Simulation summary

When a Fe-on-Sn substitution (Fe_Sn) in cubic CsRbSnI6 [F-43m] (1/4 substitution) is calculated with r²SCAN, the substitution energy is 1.5 eV. When Lu substituting for Sc (12-fold site) in Sc3Zn9Al2 [C2/m] (1 in 6) is calculated with r²SCAN, the substitution energy is -0.1 eV. We ran r²SCAN on Al substituting for Hg (next to 2 Se and 2 Te) in Hg2Zn4SeTe5 [Cm] (1 in 6) (remark: doubtful) and found that its substitution energy is -0.2 eV. When a Cu-on-Zn substitution (Cu_Zn) (site 1 of 3) in monoclinic Mg2Zn3Se2Te3 [Cm] (1/9 substitution) is calculated with GGA-PBEsol, the substitution energy is 1.1 eV. When Sn substituting for Si in Y5Si3 [P63/mcm] (1 in 12) is calculated with DFT-LDA (remark: doubtful: it includes the strain energy of another functional's geometry), the substitution energy is 0.0 eV. When Mo substituting for Hf in Hf2NbPd9 [P4/mmm] (1 in 4) is calculated with HSE, the substitution energy is 3.0 eV. We ran PET-OMat-S (machine-learned potential) on B substituting for Ga in zinc-blende GaN [F-43m] (1 in 16) and found that its substitution energy is 0.2 eV. When Ag substituting for Ru in Ti2Ru [P4/mmm] (1 in 8) is calculated with r²SCAN, the substitution energy is 2.3 eV. We ran r²SCAN+SOC on Pb substituting for Ga in LaGaAl [P63/mmc] (1 in 8) and found that its substitution energy is 0.3 eV. We ran SOGGA on a Zr-on-La substitution (Zr_La) in hexagonal La2NiCuGe2 [P-6m2] (1/8 substitution) (remark: doubtful: it includes the strain energy of another functional's geometry) and found that its substitution energy is 0.5 eV. We ran GGA-PBEsol on a Se-on-O substitution (Se_O) (site 2 of 2) in trirutile Ta2VO6 (1/24 substitution) (remark: not the ground state) and found that its substitution energy is 5.9 eV. When an As-on-N substitution (As_N) in cubic UN2 [Fm-3m] (1/32 substitution) is calculated with GGA-PBEsol (remark: doubtful), the substitution energy is 4.8 eV. When a Si-on-C substitution (Si_C) in eitelite Na2MgC2O6 (1/8 substitution) is calculated with optB88-vdW (remark: doubtful: it includes the strain energy of another functional's geometry), the substitution energy is -2.2 eV. We ran GAM on a F-on-S substitution (F_S) in trigonal NbS [P3m1] (1/18 substitution) (remark: doubtful: it includes the strain energy of another functional's geometry) and found that its substitution energy is -0.8 eV. When a vanadium-on-Ta substitution (next to 2 Mo, 2 Ta and 4 W) in orthorhombic Ta3W3Mo2 [Amm2] (1/12 substitution) is calculated with PET-MAD-S 1.6 (machine-learned potential), the substitution energy is -0.1 eV. When a Sb-on-Te substitution (Sb_Te) in monoclinic Cd5S2Se2Te [Cm] (1/4 substitution) is calculated with HSE, the substitution energy is 2.0 eV.